compound  space group  method  bulk modulus [GPa]
LaRhGa4SiGe  P4mm  r²SCAN  97
niobium rhodium arsenide NbRhAs  Pnma  GGA-PBEsol  227
PtTeSe2S2  P1  r²SCAN+D3(BJ)  32
intermetallic SrMg2Pt  Cmcm  GGA-PBEsol  45
intermetallic Ba2IrPdIn4  Amm2  GGA-PBEsol  50
Ni2PdSi4  Cm  MACE-MPA-0 (machine-learned potential)  138
titanium vanadium germanide TiVGe  Pnma  PET-MAD-S 1.6 (machine-learned potential)  142
HfZrTi2C2N2  C2/m  PET-OMat-S (machine-learned potential)  242
tantalum niobium phosphide Ta2NbP  Cmcm  GGA-PBEsol  226
ScAuSnS2Se  Cmcm  PET-MAD-S 1.6 (machine-learned potential)  49
intermetallic CsNa4LiBi2  P3m1  PET-MAD-S 1.6+D3(BJ) (machine-learned potential)  14
intermetallic ZrPt6Ag  P4/mmm  GGA-PBEsol  242